Calculated properties

SrCu5 (F-43m)
functional: DFT (r2SCAN)
mean Bader charge (Sr): 1.26 e
mean Bader charge (Cu): -0.25 e

Zr3Nb2Ir3 (P63/mcm)
functional: DFT (r2SCAN)
mean Bader charge (Zr): 1.42 e
mean Bader charge (Nb): 1.09 e
mean Bader charge (Ir): -2.15 e

Ti4AgGaC2 (P6_3/mmc)
functional: DFT (r2SCAN)
mean Bader charge (Ti): 1.50 e
mean Bader charge (Ag): -0.86 e
mean Bader charge (Ga): -0.95 e
mean Bader charge (C): -2.09 e

Sc4IrTe (Pnma)
functional: DFT (r2SCAN)
mean Bader charge (Sc): 1.31 e
mean Bader charge (Ir): -3.41 e
mean Bader charge (Te): -1.84 e

Sc2(SeO4)3 (P2_1/c)
functional: DFT (r2SCAN)
mean Bader charge (Sc): 2.22 e
mean Bader charge (Se): 3.10 e
mean Bader charge (O): -1.14 e

CsGa(SeO3)2 (C2/m)
functional: DFT (r2SCAN)
mean Bader charge (Cs): 0.91 e
mean Bader charge (Ga): 2.05 e
mean Bader charge (Se): 2.04 e
mean Bader charge (O): -1.17 e

Mg3Pt (P63/mmc)
functional: DFT (r2SCAN)
mean Bader charge (Mg): 1.48 e
mean Bader charge (Pt): -4.44 e

KCeCuCl6 (C2/c)
functional: r2SCAN+rVV10
mean Bader charge (K): 0.87 e
mean Bader charge (Ce): 2.16 e
mean Bader charge (Cu): 0.96 e
mean Bader charge (Cl): -0.67 e

Sc3Al3C (Fd-3m)
functional: DFT (r2SCAN)
mean Bader charge (Sc): 1.52 e
mean Bader charge (Al): -0.72 e
mean Bader charge (C): -2.37 e

LiAm2O3 (Immm)
functional: DFT (r2SCAN)
mean Bader charge (Li): 0.87 e
mean Bader charge (Am): 1.71 e
mean Bader charge (O): -1.43 e

CoSn2 (Fm-3m)
functional: DFT (r2SCAN)
mean Bader charge (Co): -0.53 e
mean Bader charge (Sn): 0.27 e

La2Pt2In (P4/mbm)
functional: DFT (r2SCAN)
mean Bader charge (La): 1.52 e
mean Bader charge (Pt): -1.41 e
mean Bader charge (In): -0.23 e

Sc3InO (Cm)
functional: DFT (r2SCAN)
mean Bader charge (Sc): 1.24 e
mean Bader charge (In): -2.07 e
mean Bader charge (O): -1.53 e

C24H44Cu2O10 (P-1)
functional: r2SCAN+rVV10
mean Bader charge (Cu): 1.20 e
mean Bader charge (H): 0.02 e
mean Bader charge (C): 0.37 e
mean Bader charge (O): -1.20 e

Rb2U(PO4)2 (P-3)
functional: r2SCAN+U
mean Bader charge (Rb): 0.90 e
mean Bader charge (U): 2.79 e
mean Bader charge (P): 3.87 e
mean Bader charge (O): -1.54 e

LaCoGe3 (I4mm)
functional: DFT (r2SCAN)
mean Bader charge (La): 1.51 e
mean Bader charge (Co): -0.43 e
mean Bader charge (Ge): -0.36 e

K2NaOI (P4/mmm)
functional: r2SCAN+rVV10
mean Bader charge (K): 0.78 e
mean Bader charge (Na): 0.84 e
mean Bader charge (O): -1.56 e
mean Bader charge (I): -0.84 e

Nb3SnH2 (Ama2)
functional: DFT (r2SCAN)
mean Bader charge (Nb): 0.71 e
mean Bader charge (Sn): -0.80 e
mean Bader charge (H): -0.67 e

W2Ga2Al7 (C2/m)
functional: DFT (r2SCAN)
mean Bader charge (W): -3.07 e
mean Bader charge (Ga): -1.30 e
mean Bader charge (Al): 1.25 e

BaMg6Ga2 (P4/mmm)
functional: DFT (r2SCAN)
mean Bader charge (Ba): 1.15 e
mean Bader charge (Mg): 0.54 e
mean Bader charge (Ga): -2.20 e

C22H24S2 (P-1)
functional: r2SCAN+rVV10
mean Bader charge (C): -0.03 e
mean Bader charge (H): 0.01 e
mean Bader charge (S): 0.21 e

SrPdIn2 (Cmcm)
functional: DFT (r2SCAN)
mean Bader charge (Sr): 1.35 e
mean Bader charge (Pd): -1.08 e
mean Bader charge (In): -0.14 e

NbMnRhGa (F-43m)
functional: DFT (r2SCAN)
mean Bader charge (Nb): 0.99 e
mean Bader charge (Mn): 0.22 e
mean Bader charge (Rh): -1.14 e
mean Bader charge (Ga): -0.07 e

K4PI (Pnma)
functional: r2SCAN+rVV10
mean Bader charge (K): 0.73 e
mean Bader charge (P): -2.06 e
mean Bader charge (I): -0.88 e